compound	space group	system	method	result	experiment
K2AuSb	Cmcm, orthorhombic	Ge_Sb defect, substitution level 1/8	r²SCAN	lattice constant a 10.40 angstrom; b-axis length 7.874 angstrom; length of lattice vector c 6.581 angstrom; average distance from the dopant site to its 2 nearest neighbors 2.485 angstrom; lattice volume change on a per-atom basis -0.919 %	-
Sr3VSi2O8	P-3m1	Sn substituting for Si, 1 in 6	r²SCAN	lattice constant a 5.521 angstrom; length of lattice vector c 7.051 angstrom; average distance from the dopant site to its 4 nearest neighbors 1.910 angstrom; lattice volume change on a per-atom basis 3.118 %	-
Mn2NiPd	P4/mmm, tetragonal	-	GGA-PBEsol	lattice constant a 2.835 angstrom; mass per unit volume 8.649 g/cm3; mean NN distance 2.592 angstrom; mean separation ⟨d⟩ between palladium and its 12 closest neighbors 2.673 angstrom; mean separation ⟨d⟩ between nickel and its 12 closest neighbors 2.673 angstrom	-
ScHfPt4Si2	Amm2, orthorhombic	Ge_Si defect (next to 3 Hf and 6 Pt), with 12.5% germanium	r²SCAN	lattice constant a 6.926 angstrom; b-axis length 3.789 angstrom; length of lattice vector c 9.738 angstrom; average distance from the dopant site to its 9 nearest neighbors 2.636 angstrom; lattice volume change on a per-atom basis 0.603 %	-
A15 Mo3Al	Pm-3n	-	r²SCAN	lattice constant a 4.945 angstrom	a = 4.95 Å (A15)
TiZn	P4/mmm, tetragonal	-	r²SCAN	lattice constant a 2.851 angstrom; length of lattice vector c 3.740 angstrom	-
ScPt2In	-	(110) film, about 9 Å thick	GGA-PBEsol	lattice constant a 4.600 angstrom; b-axis length 6.506 angstrom; mean NN distance 2.722 angstrom; vertical height h between the lowest and highest atoms 7.386 angstrom	-
ordered Ta0.5Nb0.5W	P4/mmm, tetragonal	Cr_Nb defect, substitution level 1/8	r²SCAN	lattice constant a 3.213 angstrom; length of lattice vector c 6.436 angstrom; average distance from the dopant site to its 8 nearest neighbors 2.731 angstrom; lattice volume change on a per-atom basis -1.099 %	-